With r2SCAN, we obtain for the 119Sn Mössbauer spectrum of Sn2PtPd5 (space group Pbam) an isomer shift against CaSnO3 or SnO2 (Sn) of 1.68 mm/s, a quadrupole splitting (Sn) of -0.01 mm/s, a field gradient Vzz (Sn) of 0.157 ×10²¹ V/m² and a field gradient's asymmetry (Sn) of 0.50.
Calculations on the 119Sn Mössbauer spectrum of Rh4Zn2SnGe (space group P4/mmm) with r2SCAN yield an isomer shift against CaSnO3 or SnO2 (Sn) of 1.21 mm/s, a quadrupole splitting (Sn) of 0.43 mm/s, a field gradient Vzz (Sn) of -5.14 ×10²¹ V/m² and a field gradient's asymmetry (Sn) of 0.00.
Calculations on the 119Sn Mössbauer spectrum of Mg4IrSn (space group P-1) with r2SCAN yield an isomer shift against CaSnO3 or SnO2 (Sn) of 2.07 mm/s, a quadrupole splitting (Sn) of -0.80 mm/s, a field gradient Vzz (Sn) of 9.18 ×10²¹ V/m² and a field gradient's asymmetry (Sn) of 0.54.
Calculations on the 119Sn Mössbauer spectrum of Sn2Y5Si2 (space group Cmce) with r2SCAN yield an isomer shift against CaSnO3 or SnO2 (Sn) of 1.92 mm/s, a quadrupole splitting (Sn) of -1.13 mm/s, a field gradient Vzz (Sn) of 13.4 ×10²¹ V/m² and a field gradient's asymmetry (Sn) of 0.30.
With r2SCAN, we obtain for the 119Sn Mössbauer spectrum of Sn2Au4CuSr (space group R-3m) an isomer shift against CaSnO3 or SnO2 (Sn) of 2.03 mm/s, a quadrupole splitting (Sn) of -0.28 mm/s, a field gradient Vzz (Sn) of 3.36 ×10²¹ V/m² and a field gradient's asymmetry (Sn) of 0.00.
Calculations on the 119Sn Mössbauer spectrum of SnPdNa2F8 (space group P-1) with r2SCAN yield an isomer shift against CaSnO3 or SnO2 (Sn) of -0.24 mm/s, a quadrupole splitting (Sn) of -1.18 mm/s, a field gradient Vzz (Sn) of 14.0 ×10²¹ V/m² and a field gradient's asymmetry (Sn) of 0.35.
Calculations on the 119Sn Mössbauer spectrum of TiFeNiSn (space group F-43m) with r2SCAN yield an isomer shift against CaSnO3 or SnO2 (Sn) of 1.21 mm/s, a quadrupole splitting (Sn) of -0.03 mm/s, a field gradient Vzz (Sn) of 0.40 ×10²¹ V/m² and a field gradient's asymmetry (Sn) of 0.00.
Calculations on the 119Sn Mössbauer spectrum of SnInPt2 (space group Pmmn) with r2SCAN yield an isomer shift against CaSnO3 or SnO2 (Sn) of 1.76 mm/s, a quadrupole splitting (Sn) of -0.57 mm/s, a field gradient Vzz (Sn) of 6.88 ×10²¹ V/m² and a field gradient's asymmetry (Sn) of 0.18.
Calculations on the 119Sn Mössbauer spectrum of SnNi2Ti2Sb (space group I-42d) with r2SCAN yield an isomer shift against CaSnO3 or SnO2 (Sn) of 1.49 mm/s, a quadrupole splitting (Sn) of 0.06 mm/s, a field gradient Vzz (Sn) of -0.70 ×10²¹ V/m² and a field gradient's asymmetry (Sn) of 0.00.
With r2SCAN, we obtain for the 119Sn Mössbauer spectrum of Co3SnO8 (space group P63mc) an isomer shift against CaSnO3 or SnO2 (Sn) of 0.28 mm/s, a quadrupole splitting (Sn) of 0.56 mm/s, a field gradient Vzz (Sn) of -6.71 ×10²¹ V/m² and a field gradient's asymmetry (Sn) of 0.00.
Calculations on the 119Sn Mössbauer spectrum of SnSe (space group I4mm) with r2SCAN+rVV10 yield an isomer shift against CaSnO3 or SnO2 (Sn) of 3.67 mm/s, a quadrupole splitting (Sn) of 0.09 mm/s, a field gradient Vzz (Sn) of -1.12 ×10²¹ V/m² and a field gradient's asymmetry (Sn) of 0.00.
With r2SCAN, we obtain for the 119Sn Mössbauer spectrum of SnGaNb6 (space group Amm2) an isomer shift against CaSnO3 or SnO2 (Sn) of 1.46 mm/s, a quadrupole splitting (Sn) of 0.09 mm/s, a field gradient Vzz (Sn) of -0.99 ×10²¹ V/m² and a field gradient's asymmetry (Sn) of 0.56.